At the vdW-DF-cx level, orthorhombic TiMoCu2 (space group #44) (with the lattice vectors of TiMoAl2) shows a N(E) within ~0.2 eV of E_F of 1.257 states/eV per atom and an average v_F of 1.721 10⁵ m/s. At the LAK level, orthorhombic Ta4WMoCu2 (space group #38) shows a N(E) within ~0.2 eV of E_F of 0.716 states/eV per atom. According to WC, cubic V6In2N (space group #225) has a N(E) within ~0.2 eV of E_F of 0.975 states/eV per atom. According to HSE06 hybrid DFT, monoclinic ordered LaAl0.25Ga0.75 (space group #8) (+1% equibiaxial strain in (001)) has a N(E) within ~0.2 eV of E_F of 0.630 states/eV per atom, an E_strain of 1.491 meV/atom and a direction-averaged in-plane stress σ_ip (positive for tension) of 0.892 GPa. According to HSE06 hybrid DFT, tetragonal ZrO (zirconium(II) oxide) (space group #129) has a N(E) within ~0.2 eV of E_F of 0.223 states/eV per atom and an average v_F of 4.779 10⁵ m/s. According to HISS, cubic V6IrCo (space group #200) has a N(E) within ~0.2 eV of E_F of 0.246 states/eV per atom. At the PBEsol+SOC level, MgNiPtZn (space group F-43m) (on the lattice of MgIrPtZn) shows a N(E) within ~0.2 eV of E_F of 0.502 states/eV per atom and a maximum site-projected spin moment of 0.001 μB. According to DFT (PBEsol), HfZrMoPt (space group P4mm) has a N(E) within ~0.2 eV of E_F of 0.675 states/eV per atom, an average v_F of 3.822 10⁵ m/s, a Voigt–Reuss–Hill shear modulus of 64.40 GPa, a VRH-averaged elastic modulus E of 172.9 GPa, an elastic stiffness coefficient c11 of 279.7 GPa and an elastic stiffness coefficient c12 of 150.2 GPa. At the r2SCAN meta-GGA level, tetragonal CaMg2Ag2 (space group #139) shows a N(E) within ~0.2 eV of E_F of 0.466 states/eV per atom. At the DFT-LDA level, trigonal Co2Zn2Ge (space group #164) shows a N(E) within ~0.2 eV of E_F of 0.616 states/eV per atom. At the DFT (PBEsol) level, tetragonal ordered W0.5Mo0.5Pt (space group #123) shows a N(E) within ~0.2 eV of E_F of 0.847 states/eV per atom, an average v_F of 4.162 10⁵ m/s, a Voigt–Reuss–Hill shear modulus of 161.0 GPa, a VRH-averaged elastic modulus E of 412.1 GPa, an elastic stiffness coefficient c11 of 622.1 GPa and an elastic stiffness coefficient c12 of 95.82 GPa. According to DFT-LDA, tetragonal Pt2CuGa (space group #123) (with the lattice vectors of Pt2CuAl) has a N(E) within ~0.2 eV of E_F of 0.191 states/eV per atom and an average v_F of 5.828 10⁵ m/s. At the HSE03+SOC level, Ta2GaC (space group R-3m) shows a N(E) within ~0.2 eV of E_F of 0.415 states/eV per atom and an average v_F of 5.290 10⁵ m/s. According to r2SCAN meta-GGA, tetragonal Hf5In (space group #123) has a N(E) within ~0.2 eV of E_F of 1.025 states/eV per atom, a free-carrier plasma energy averaged over all directions of 3.554 eV, an unscreened plasma energy in the basal plane of 4.126 eV, a Drude ħω_p (c-axis component) of 1.961 eV, a direction-averaged resistivity scaling figure of merit (ρ_0λ) of 13.41 10⁻¹⁶ Ω m² and a bulk resistivity × MFP, basal plane of 9.936 10⁻¹⁶ Ω m². At the r2SCAN+rVV10+SOC level, rhombohedral In4AlAs3Sb2 (space group #160) (+1.5% (0001) biaxial strain, out-of-plane dimension fixed) shows a N(E) within ~0.2 eV of E_F of 0.020 states/eV per atom. According to PBEsol+SOC, hexagonal LaAgSn (space group #186) has a N(E) within ~0.2 eV of E_F of 0.188 states/eV per atom. According to optB88-vdW, W2GaC (space group P63/mmc) has a N(E) within ~0.2 eV of E_F of 0.557 states/eV per atom. At the DFT (PBEsol) level, tetragonal BaNi2P2 (space group #139) (+3.6% equibiaxial strain in (001)) shows a N(E) within ~0.2 eV of E_F of 0.700 states/eV per atom, an E_strain of 14.45 meV/atom and a direction-averaged in-plane stress σ_ip (positive for tension) of 3.858 GPa. At the vdW-DF3-opt1 level, trigonal Si2CGe (space group #156) (+0.8% equibiaxial strain in (0001)) shows a N(E) within ~0.2 eV of E_F of 0.209 states/eV per atom, an average v_F of 4.611 10⁵ m/s, an E_strain of 1.221 meV/atom and a direction-averaged in-plane stress σ_ip (positive for tension) of 1.736 GPa. According to HSE06 hybrid DFT, Ti2VCN2 (space group Imm2) has a N(E) within ~0.2 eV of E_F of 0.307 states/eV per atom. At the DFT-LDA level, trigonal ordered Sr0.5Ca0.5Si2 (space group #164) shows a N(E) within ~0.2 eV of E_F of 0.225 states/eV per atom. At the rev-vdW-DF2 level, monoclinic Zr2CoSi2 (space group #12) (uniaxial strain ε = -1% along [100]) shows a N(E) within ~0.2 eV of E_F of 0.713 states/eV per atom. According to HSE06 hybrid DFT, hexagonal TiRu7 (space group #187) has a N(E) within ~0.2 eV of E_F of 0.734 states/eV per atom. According to SCAN, hexagonal Nb4B2SnGe (space group #187) has a N(E) within ~0.2 eV of E_F of 0.488 states/eV per atom. According to rVV10, Ta2Pd (space group P4/nmm) (+0.75% shear strain between [001] and [100]) has a N(E) within ~0.2 eV of E_F of 0.824 states/eV per atom. According to r2SCAN meta-GGA, orthorhombic Hf4CN3 (space group #38) has a N(E) within ~0.2 eV of E_F of 0.672 states/eV per atom. At the MS-B86bl level, tetragonal HfMnAu4 (space group #123) (under 4 GPa) shows a N(E) within ~0.2 eV of E_F of 0.355 states/eV per atom, a spin polarisation in the vicinity of the Fermi level of 19.47 % and a maximum site-projected spin moment of 4.097 μB. At the SCAN level, orthorhombic ordered Sn0.5Ge0.25Si0.25 (space group #25) (uniaxial strain ε = -2.25% along [010]) shows a N(E) within ~0.2 eV of E_F of 0.050 states/eV per atom. According to SOGGA, rhombohedral Ti2N (dititanium nitride) (space group #166) (with the lattice vectors of Mo2N) has a N(E) within ~0.2 eV of E_F of 0.901 states/eV per atom, an average v_F of 2.701 10⁵ m/s, a free-carrier plasma energy averaged over all directions of 4.346 eV, an unscreened plasma energy in the basal plane of 4.215 eV, a Drude ħω_p (c-axis component) of 4.596 eV and a direction-averaged resistivity scaling figure of merit (ρ_0λ) of 8.391 10⁻¹⁶ Ω m². At the r2SCAN meta-GGA level, zincblende cobalt mononitride (uniaxial strain ε = -4.5% along [110]) shows a N(E) within ~0.2 eV of E_F of 0.699 states/eV per atom, an average v_F of 4.939 10⁵ m/s, an E_strain of 10.41 meV/atom and a uniaxial tensile stress (negative in compression) of -7.993 GPa. At the WC level, orthorhombic ZrW2Si6 (space group #21) (remark: doubtful: the average over energy may be far from the value at the Fermi level itself, and can even change the other way) shows a N(E) within ~0.2 eV of E_F of 0.280 states/eV per atom. According to HSE03+SOC, orthorhombic Ba2Ni2SnSbGe4 (space group #38) has a N(E) within ~0.2 eV of E_F of 0.314 states/eV per atom.